CdSb2F8 (#12) by r²SCAN+rVV10 => electron band mass 1.20 m_e
TmHO (#216) by r²SCAN => electron band mass 0.63 m_e
gadolinium sesquitelluride (#62) by r²SCAN+rVV10 => electron band mass 0.44 m_e
Pb2Bi2S5 (#164) by r²SCAN+rVV10 => electron band mass 0.28 m_e
RbTlMoO4 (#11) by r²SCAN => electron band mass 1.70 m_e
CsTlPdCl4 (#47) by r²SCAN+rVV10 => electron band mass 1.30 m_e
bismuth octaborate (#2) by r²SCAN => electron band mass 2.40 m_e
C13H28N2O13 (#1) by r²SCAN+rVV10 => electron band mass 2.30 m_e
FrCr3S5 (#12) by r²SCAN => electron band mass 1.60 m_e
filled skutterudite NpFe4P12 by r²SCAN => electron band mass 5.90 m_e
KNaIrCl6 (#163) by r²SCAN+rVV10 => electron band mass 11.00 m_e
BiSbSe3 (#62) by r²SCAN+rVV10 => electron band mass 0.25 m_e